First-principles data

gas-phase reaction TaF5(NCMe) → TaF5 + MeCN, NCMe: acetonitrile | a collision-limit estimate on PBE0-D3(BJ) (remark: not checked against measurements) | log10 k_∞ (s⁻¹), upper bound, 200 °C 7.6 | log10 k_∞ (s⁻¹), upper bound, 300 °C 9.3 | log10 k_∞ (s⁻¹), upper bound, 400 °C 10.4
the gas-phase reaction ZrCpCl3 → ZrCpCl2 + Cl | a collision-limit estimate on ωB97M-V//PBE0-D3(BJ) (remark: not checked against measurements) | log10 k_∞ (s⁻¹), upper bound, 200 °C -33.6 | log10 k_∞ (s⁻¹), upper bound, 300 °C -24.8 | log10 k_∞ (s⁻¹), upper bound, 400 °C -18.7
gas-phase reaction TaCl5(PH3) → TaCl5 + PH3 | a collision-limit estimate on ωB97M-V//PBE0-D3(BJ) (remark: not checked against measurements) | log10 k_∞ (s⁻¹), upper bound, 200 °C 10.5 | log10 k_∞ (s⁻¹), upper bound, 300 °C 11.6 | log10 k_∞ (s⁻¹), upper bound, 400 °C 12.4
the gas-phase reaction Pd(PF3)4 → Pd(PF3)3 + PF3 | a collision-limit estimate on PBE0-D3(BJ) (remark: not checked against measurements) | log10 k_∞ (s⁻¹), upper bound, 200 °C 10.3 | log10 k_∞ (s⁻¹), upper bound, 300 °C 12.0
gas-phase reaction Ga(CF3)Cl2 → Ga(CF3)Cl + Cl | a collision-limit estimate on PBE0-D3(BJ) (remark: not checked against measurements) | log10 k_∞ (s⁻¹), upper bound, 200 °C -27.3 | log10 k_∞ (s⁻¹), upper bound, 300 °C -19.5 | log10 k_∞ (s⁻¹), upper bound, 400 °C -14.0
gas-phase reaction AlMe2(GeH3) → AlMe2 + GeH3 | a collision-limit estimate on ωB97M-V//PBE0-D3(BJ) (remark: not checked against measurements) | log10 k_∞ (s⁻¹), upper bound, 200 °C -14.9 | log10 k_∞ (s⁻¹), upper bound, 300 °C -9.3 | log10 k_∞ (s⁻¹), upper bound, 400 °C -5.4
the gas-phase reaction [Y(NHMe)3]2 → 2 Y(NHMe)3 | a collision-limit estimate on r2SCAN-D4//PBE0-D3(BJ) (remark: not checked against measurements) | log10 k_∞ (s⁻¹), upper bound, 300 °C -2.5 | log10 k_∞ (s⁻¹), upper bound, 400 °C 0.8
gas-phase reaction AlMeF2 → AlF2 + Me | a collision-limit estimate on ωB97M(2)//PBE0-D3(BJ) (remark: not checked against measurements) | log10 k_∞ (s⁻¹), upper bound, 200 °C -21.6 | log10 k_∞ (s⁻¹), upper bound, 300 °C -14.7 | log10 k_∞ (s⁻¹), upper bound, 400 °C -9.9
gas-phase reaction AlMeCl2(OMe2) → AlMeCl2 + Me2O | a collision-limit estimate on ωB97M(2)//PBE0-D3(BJ) (remark: not checked against measurements) | log10 k_∞ (s⁻¹), upper bound, 200 °C 5.7 | log10 k_∞ (s⁻¹), upper bound, 300 °C 7.9 | log10 k_∞ (s⁻¹), upper bound, 400 °C 9.4
gas-phase reaction [Ga(SiH3)3]2 → 2 Ga(SiH3)3 | a collision-limit estimate on CCSD(T)//PBE0-D3(BJ) (remark: not checked against measurements) | log10 k_∞ (s⁻¹), upper bound, 200 °C 9.3 | log10 k_∞ (s⁻¹), upper bound, 300 °C 11.0 | log10 k_∞ (s⁻¹), upper bound, 400 °C 12.2
the gas-phase reaction SnCp2 → SnCp + Cp | a collision-limit estimate on PBE0-D3(BJ) (remark: not checked against measurements) | log10 k_∞ (s⁻¹), upper bound, 200 °C -10.0 | log10 k_∞ (s⁻¹), upper bound, 300 °C -4.8 | log10 k_∞ (s⁻¹), upper bound, 400 °C -1.2
the gas-phase reaction LaCp2(NEt2) → LaCp2 + NEt2 | a collision-limit estimate on PBE0-D3(BJ) (remark: not checked against measurements) | log10 k_∞ (s⁻¹), upper bound, 200 °C -15.4 | log10 k_∞ (s⁻¹), upper bound, 300 °C -9.1 | log10 k_∞ (s⁻¹), upper bound, 400 °C -4.7